DFT results

interstitial H near the interface of amorphous Al2O3 on β-Ga2O3(-201), 5.3 Å into the amorphous Al2O3 from interface 1, bonded to 1 O at charge +1, bonded to 2 Al at charge -1
functional: TASK
remark: one site in one model; the same calculation in HSE06 missed its lab check
thermodynamic transition level ε(+1/-1) relative to the β-Ga2O3 VBM: 3.92 eV